Task: estimate the r²SCAN result for Mn₃Fe₂Si₃ (space group P6₃/mcm).
Answer: energy of formation -0.36 eV per atom